Calculated properties

crystal & case & method & remark & non-dissociative adsorption energy (negative if bound) [eV] \\
\hline
OH-covered m-HfO2(-111) (terminal hydroxyls: 2.3 nm⁻², bridging hydroxyls: 2.3 nm⁻²) & HfCl4 adsorbed on a full inhibitor layer of (dimethylamino)trimethylsilane (bound by SiMe3(NMe2) + H* → SiC3H9* + C2H7N; 3.1 per nm²), 1.31 nm² cell & HSE06-D3(BJ)//r2SCAN+rVV10 & not checked against measurements & -0.45 \\